DFT results

Formula & System & Method & Remark & O 1s BE shift vs. mean O BE of the defect-free film [eV] \\
\hline
amorphous InGaZnO4 of low density (5.53 g/cm³) & O atom (of a hydroxyl; neighbours In at 2.20 Å (which has 4 O), In at 2.38 Å (6 O), In at 2.50 Å (5 O); H at 0.982 Å; 0.98 Å from the defect) at interstitial H (charge -1; as a hydroxyl; nearest metals Ga at 2.4 Å, In at 2.6 Å, In at 2.8 Å, Ga at 2.8 Å and In at 2.8 Å) & LAK ΔSCF on r2SCAN geometries & a learned potential made the glass; the structure isn't a minimum in HSE06; metals trap two of the electrons, and in HSE06 such forms are almost never as stable as charge +1; includes a lasting rearrangement of the glass; without the cell's charged background, about 0.2 eV higher per unit of positive charge & 0.69 \\